DFT results

1. amorphous-phase InGaZnO4, O atom (bonded to 1 Ga and 2 Zn; 2.39 Å from the defect) at an O vacancy (charge 0; the missing O was bonded to 2 Ga and 2 Zn; nearest metals Ga at 1.4 Å, Zn at 1.6 Å, Zn at 2.3 Å, Ga at 2.4 Å and Zn at 3.5 Å): DFT (r2SCAN) (remark: such values missed their lab check; a learned potential made the glass; the sign means little, as η is near 1) electric quadrupole coupling constant C_Q of the O-17 nucleus 4.07 MHz, η_Q 0.91